DFT results

compound & symmetry & method & result \\
\hline
MgHf₂Pd₃ & P4/mmm & r2SCAN & free-carrier plasma frequency 5.04 eV; Fermi velocity vF (rms) 5.10 ×10⁵ m/s; figure of merit ρ0λ 10.9 ×10⁻¹⁶ Ω m²; smallest principal plasma frequency 3.86 eV; max. plasma freq. 5.54 eV; product of resistivity and electron mean free path along the most favourable axis 9.25 ×10⁻¹⁶ Ω m² \\
ZrV2Mo & Immm & r2SCAN & free-carrier plasma frequency 3.93 eV; Fermi velocity vF (rms) 3.13 ×10⁵ m/s; figure of merit ρ0λ 11.1 ×10⁻¹⁶ Ω m²; smallest principal plasma frequency 3.26 eV; max. plasma freq. 4.80 eV; product of resistivity and electron mean free path along the most favourable axis 7.42 ×10⁻¹⁶ Ω m² \\
LaPdSbH & P3m1 & r2SCAN & free-carrier plasma frequency 3.91 eV; Fermi velocity vF (rms) 7.40 ×10⁵ m/s; figure of merit ρ0λ 24.1 ×10⁻¹⁶ Ω m²; smallest principal plasma frequency 3.07 eV; max. plasma freq. 5.19 eV; product of resistivity and electron mean free path along the most favourable axis 13.8 ×10⁻¹⁶ Ω m² \\
La3MgPt & C2/m & r2SCAN & free-carrier plasma frequency 2.41 eV; Fermi velocity vF (rms) 2.73 ×10⁵ m/s; figure of merit ρ0λ 25.5 ×10⁻¹⁶ Ω m²; smallest principal plasma frequency 2.29 eV; max. plasma freq. 2.50 eV; product of resistivity and electron mean free path along the most favourable axis 24.2 ×10⁻¹⁶ Ω m² \\
CaLa₃In₄ & P4/mmm & r2SCAN & free-carrier plasma frequency 3.21 eV; Fermi velocity vF (rms) 4.27 ×10⁵ m/s; figure of merit ρ0λ 25.7 ×10⁻¹⁶ Ω m²; smallest principal plasma frequency 2.94 eV; max. plasma freq. 3.33 eV; product of resistivity and electron mean free path along the most favourable axis 23.9 ×10⁻¹⁶ Ω m² \\
Pa₃PuO₈ & Pm3̄m & r2SCAN+U & free-carrier plasma frequency 1.33 eV; Fermi velocity vF (rms) 1.56 ×10⁵ m/s; figure of merit ρ0λ 47.6 ×10⁻¹⁶ Ω m²; current spin polarization 100 % \\
ScFe₂In & Pmma & r2SCAN & free-carrier plasma frequency 2.45 eV; Fermi velocity vF (rms) 2.56 ×10⁵ m/s; figure of merit ρ0λ 22.9 ×10⁻¹⁶ Ω m²; smallest principal plasma frequency 1.51 eV; max. plasma freq. 2.84 eV; product of resistivity and electron mean free path along the most favourable axis 17.2 ×10⁻¹⁶ Ω m² \\
CsRb₂ZnF₆ & P2₁/c & r2SCAN & free-carrier plasma frequency 0.91 eV; Fermi velocity vF (rms) 0.93 ×10⁵ m/s; figure of merit ρ0λ 57.9 ×10⁻¹⁶ Ω m²; smallest principal plasma frequency 0.81 eV; max. plasma freq. 0.99 eV; product of resistivity and electron mean free path along the most favourable axis 51.1 ×10⁻¹⁶ Ω m² \\
BaMgAu₅Si₂ & P4/mmm & r2SCAN & free-carrier plasma frequency 5.02 eV; Fermi velocity vF (rms) 8.35 ×10⁵ m/s; figure of merit ρ0λ 17.0 ×10⁻¹⁶ Ω m²; smallest principal plasma frequency 5.00 eV; max. plasma freq. 5.04 eV; product of resistivity and electron mean free path along the most favourable axis 15.6 ×10⁻¹⁶ Ω m² \\
Mg3PdAl3Sn2 & P-62m & r2SCAN & free-carrier plasma frequency 4.54 eV; Fermi velocity vF (rms) 9.33 ×10⁵ m/s; figure of merit ρ0λ 23.7 ×10⁻¹⁶ Ω m²; smallest principal plasma frequency 3.78 eV; max. plasma freq. 5.77 eV; product of resistivity and electron mean free path along the most favourable axis 15.5 ×10⁻¹⁶ Ω m² \\
Mg₂ZrRh₄Sn & P4/mmm & r2SCAN & free-carrier plasma frequency 3.34 eV; Fermi velocity vF (rms) 5.16 ×10⁵ m/s; figure of merit ρ0λ 26.4 ×10⁻¹⁶ Ω m²; smallest principal plasma frequency 3.23 eV; max. plasma freq. 3.39 eV; product of resistivity and electron mean free path along the most favourable axis 25.5 ×10⁻¹⁶ Ω m² \\
La2Ni3CuP4 & P-4m2 & r2SCAN & free-carrier plasma frequency 3.27 eV; Fermi velocity vF (rms) 4.57 ×10⁵ m/s; figure of merit ρ0λ 22.3 ×10⁻¹⁶ Ω m²; smallest principal plasma frequency 2.55 eV; max. plasma freq. 3.58 eV; product of resistivity and electron mean free path along the most favourable axis 18.4 ×10⁻¹⁶ Ω m² \\